DFT results

According to r²SCAN+rVV10, the reaction Si-N + HF → Si-F + H-N of one molecule with one Si-N bond in amorphous silicon nitride with 20 at.% incorporated H (SiN:H, simulated as Si₄₄N₆₂H₂₆) (transition-state structure, one representative bond of initial length 1.8 Å between the attacked Si (bound to 4 N) and the departing N (bound to 3 Si, at 113° and 140° to the bond)) (remark: the glass is a bond-switching model; the attacked bond doesn't fully break; a higher saddle may lie on the way) has an imaginary vibrational frequency with the remaining glass atoms frozen of 44 cm⁻¹, a Si–N distance for the scissile bond (attacked to departing atom) of 1.94 Å, a Si(attacked)–F(molecule) distance of 2.26 Å, a distance of the transferred hydrogen atom from the molecule's fluorine atom of 1.44 Å and an interatomic distance between the departing N and the migrating H of 1.10 Å.

At the DFT-PBEsol level, Pt on Ti's site in TiSi (Pnma) (remark: not checked against measurements) shows a defect formation energy relative to the lowest-energy Pt site at the Ti-rich limit where a native defect becomes spontaneous of 4.12 eV, a defect formation energy relative to the lowest-energy Pt site at the Si-rich limit where a native defect becomes spontaneous of 0.00 eV and a relative formation energy of Pt (most stable site = 0) at chemical potentials midway between the two limits of 0.79 eV.

At the RPBE on r²SCAN geometries level, an extra Pb atom in amorphous Pd78Cu6Si16 (relaxed from the largest voids, mean over sites) (remark: the same calculation in r2SCAN missed its lab check; a learned potential made the glass; single hops understate the barrier to diffusion) shows a minimum single-hop barrier of 1.10 eV.

At the scalar-relativistic ωB97M-V level, an isolated neutral N–Ar atom pair (lowest-energy electronic solution found, vs. two non-interacting atoms) (remark: not checked against measurements) shows a pair potential V(r) at r = 1.4 Å of 5.193 eV, a pair potential V(r) at r = 1.5 Å of 4.097 eV, a pair potential V(r) at r = 1.6 Å of 3.435 eV, a pair potential V(r) at r = 1.8 Å of 2.796 eV, a pair potential V(r) at r = 2 Å of 1.628 eV and a pair potential V(r) at r = 2.2 Å of 0.825 eV.

According to DFT-r2SCAN, cobalt interstitial migration in AlTiN₂ (I4₁/amd, #141) (ordered phase of the alloy) has a net Bader charge of the Co atom in the transition state of -0.15 e, a Co magnetic moment at the saddle point of 0.0 Bohr magnetons, a relaxation volume at the saddle point of 18.1 Å3, a shortest Co-N interatomic distance at the saddle point of 1.74 Å, a shortest Co-Ti interatomic distance at the saddle point of 1.90 Å and a shortest Co-Al interatomic distance at the saddle point of 2.04 Å.

According to DFT-r2SCAN, Sb interstitial in a-Si₃N₄ (total cell charge +3, mean over cells of the lowest-energy site) (remark: a learned potential made the glass; the guest binds to a flaw of the glass in some cells) has an atoms-in-molecules (AIM) charge on Sb of 1.69 e and a total magnetic moment of 0 Bohr magnetons.

According to optB88-vdW//rev-vdW-DF2, SiCl₃CH₃ on the Ni/Si-terminated (111) surface of NiSi (remark: the same calculation in rev-vdW-DF2 missed its lab check on binding energies) has a free energy of adsorption with harmonic vibrational contributions at 200 °C and 10 Pa of 0.65 eV, a free energy of adsorption with harmonic vibrational contributions at 300 °C and 10 Pa of 0.89 eV and a free energy of adsorption with harmonic vibrational contributions at 400 °C and 10 Pa of 1.12 eV.

At the DFT (LDA) level, HfO₂:(Y,F) in the polar Pca2₁ phase, 3.12% cation-site Y and 1.56% anion-site F (fully relaxed, single Hf₃₁YO₆₃F SQS) (remark: not checked against measurements) shows a theoretical electronic band gap (counting any defect levels) of 4.3 eV.